DFT results

- zero-bias MIM junction of FE Hf0.5Zr0.5O2(111) (Pca2_1) with Ru(0001) on both sides, 6 cation planes thick, ordered alloy, hcp Ru strained to fit the film, abrupt single-domain model, polarization counted from cubic fluorite, with Nb in place of the metal of the electrode's first plane at its top interface, polarized away from the top interface, at the interface that the polarization points away from: r2SCAN+rVV10 (remark: not checked against measurements) areal number density of film O to electrode Nb contacts 22.1 per nm², minimum distance between O in the film and Nb in the electrode 2.18 Å, interatomic distance averaged over O(film)···Nb(electrode) contacts 2.31 Å, areal number density of film Zr to electrode Nb contacts 17.7 per nm², minimum distance between Zr in the film and Nb in the electrode 3.06 Å, interatomic distance averaged over Zr(film)···Nb(electrode) contacts 3.45 Å